DFT results

MnCu2O5 (C2/m), neutral Cu on the Mn site (CuMn), calculated in a cell of 32 atoms
functional: PBEsol
DOS within ~0.4 eV of EF: 0.572 states/eV per atom

AgAl7 (P4/mmm), neutral Ag-site vacancy (VAg), calculated in a cell of 32 atoms
functional: PBEsol
remark: doubtful
DOS within ~0.4 eV of EF: 0.382 states/eV per atom

Pa3As4 (I-43d)
functional: HSE06
DOS within ~0.4 eV of EF: 0.981 states/eV per atom

NbCo2Ni2Ag (Imm2)
functional: PBEsol
DOS within ~0.4 eV of EF: 1.014 states/eV per atom
spin polarization ratio near the Fermi energy: -27.83 %
largest atomic spin magnetic moment: 0.640 μ_B
spin-orbit-induced magnetic anisotropy energy (positive for an easy axis): 0.016 meV/atom
MAE density (easy axis if positive): 0.207 MJ/m³
element-resolved orbital moment for the most magnetic element: 0.045 μ_B

Ge2SnSi2C3 (P1)
functional: PBEsol+D3(BJ)
DOS within ~0.4 eV of EF: 0.113 states/eV per atom

HfB2 (hafnium diboride) (P-3m1)
functional: PBEsol+SOC
DOS within ~0.4 eV of EF: 0.089 states/eV per atom

Ti5Pt3 (P-4m2), Cu substituting for Pt (12-fold site), 1 in 12
functional: PBEsol
DOS within ~0.4 eV of EF: 0.917 states/eV per atom

CaNiN (calcium nickel nitride) (P42/mmc)
functional: PBEsol
DOS within ~0.4 eV of EF: 0.470 states/eV per atom